{"compound": "initially clean Al(111) after adsorption of 3.6 F atoms per nm²", "system": "surface area of 0.83 nm² per cell", "method": "r²SCAN+rVV10", "remark": "a rebuilt layer, which a real surface needn't reach", "mean F-Al bond distance for added F coordinated to 2 Al [Å]": 1.838}